Computed values

Formula & Space group & Theory & Elastic shear modulus [GPa] & Elastic modulus (E) [GPa] \\
\hline
Cu2GeTe2Se & Cc & r2SCAN meta-GGA & 25 & 66 \\